Computed values

wurtzite ZnO with Mg on 66.7% of the cation sites, stress-free, one quasi-random Mg32Zn16O48 cell by HSE06 (remark: this method missed its lab check) -> calculated E_gap (counting any defect levels) 4.09 eV
polar orthorhombic (Pca21) ZrO2 with Sc on 6.25% of the cation sites and compensating vacancies on 1.56% of the O sites, (111) film at -3% biaxial strain, one quasi-random Zr30Sc2O63 cell by LDA (remark: not checked against measurements) -> calculated E_gap (counting any defect levels) 3.32 eV